Simulation summary

| Compound | Space group | System | Theory | Remark | Result |
|---|---|---|---|---|---|
| the gas-phase reaction BMe2(dmp) → BMe2 + dmp | - | dmp: 3-dimethylaminopropyl | a collision-limit estimate on r²SCAN-D4//PBE0-D3(BJ) | not checked against measurements | log₁₀ of the upper-bound high-pressure-limit rate coefficient in s⁻¹ at 200 °C -26.0; log₁₀ of the upper-bound high-pressure-limit rate coefficient in s⁻¹ at 300 °C -17.5; log₁₀ of the upper-bound high-pressure-limit rate coefficient in s⁻¹ at 400 °C -11.5 |
| Mg1 O1 | Fm-3m, #225 | niobium at the magnesium position, global-minimum configuration found for each charge state | DD-r²SCAN | not checked against measurements | double donor level (+2/+1) above E_v 4.56 eV; ∂(ε(+2/+1) − E_VBM)/∂P -7 meV/GPa; linear pressure coefficient of E_CBM − ε(+2/+1) 72 meV/GPa |